Calculated properties

According to PET-OMat-S (machine-learned potential), a (11$\bar{2}$0)-oriented surface of RbLiTeCl$_6$ [P312] (t$_{film}$ = 6.6 Å) has a surface energy of 0.18 J/m2.

At the HSE06 hybrid DFT level, the point defect V$_{In}$[0] (site 1 of 2) in LaYIn$_6$ [P$\bar{6}$m2] (supercell of 24 atoms) shows a density of states within about 0.4 eV of the Fermi level of 0.368 states/eV per atom.

At the PBEsol+DMFT level, the point defect As$_{Si}$ in V$_3$Mn$_4$Si [R$\bar{3}$m] (1 of 4 replaced) shows a largest lasting moment of a d shell in the paramagnet of 0.310 μB and a largest instantaneous moment of a d shell of 1.927 μB.

According to HSE06+D3, BiIn$_2$SbTe$_6$ [Pm] has a calculated smallest direct gap of 0.642 eV.

According to PBEsol+DMFT, the point defect Y$_{Cr}$[0] in YMnCrSi$_2$ [I$\bar{4}$m2] (supercell of 25 atoms) has a largest lasting moment of a d shell in the paramagnet of 2.586 μB and a largest instantaneous moment of a d shell of 3.011 μB.

At the DFT (PBEsol) level, Ca$_2$MnV$_2$O$_8$ [C2/m] shows an energy of mixing from Ca2V3O8 and Ca2Mn3O8 in the C2/m structure of -16.81 meV/atom, a Poisson's ratio (Hill average) of 0.321, a longitudinal speed of sound in a polycrystal of 7.259 km/s, a transverse speed of sound in a polycrystal of 3.730 km/s and an elastic Debye temperature of 551.0 K.

At the HSE06 hybrid DFT level, HgCoC$_4$N$_4$S$_4$ [C2] shows a calculated widest gap near the Fermi level of 3.399 eV, a calculated gap between filled and empty levels of 3.399 eV and a largest spin moment on one atom of 2.662 μB.

According to HSE06 hybrid DFT, the point defect Si$_{As}$ (4-fold site) in Ca$_2$MgRh$_4$As$_3$ [P$\bar{4}$m2] (1 of 12 replaced) has a substitution energy of -0.34 eV.

According to r2SCAN meta-GGA, Ru$_3$PtNi$_3$Ge$_4$ [P3m1] has a lattice constant a of 4.011 Å and a lattice constant c of 10.95 Å.

According to SevenNet-0 (machine-learned potential), Pb$_4$SO$_7$ [R3] (remark: doubtful: the cell and its end members may not have kept one structure) has an energy of mixing from PbO2 and PbS2 in the Pa-3 structure of 79.52 meV/atom.

According to r2SCAN meta-GGA, the point defect V$_{Ba}$[0] (12-fold site) in Ba$_5$Bi$_3$O [Fmmm] (supercell of 36 atoms) has a density of states within about 0.4 eV of the Fermi level of 0.188 states/eV per atom.

According to rMS-RPBEl, a (100)-oriented surface of Ba$_2$NiB$_2$O$_6$ [C2/m] (t$_{film}$ = 12.3 Å) has an ionization energy of 3.37 eV.

At the MACE-MPA-0 (machine-learned potential) level, Cu$_2$HgGeS$_3$Se [Cm] shows a bulk modulus of 61 GPa.

At the TM level, the point defect Ge$_{Si}$ in YAu$_2$Si$_2$ [I4/mmm] (1 of 10 replaced) (remark: doubtful: it includes the strain energy of another functional's geometry) shows a substitution energy of 0.26 eV.

According to r2SCAN+D3(BJ), C$_7$NH$_3$S [P1] (remark: doubtful: two programs disagree under rVV10) has a lattice constant a of 3.782 Å.

According to DFT (PBEsol), Pd6In2SnSb [Pmm2] has a density of states within about 0.4 eV of the Fermi level of 0.454 states/eV per atom.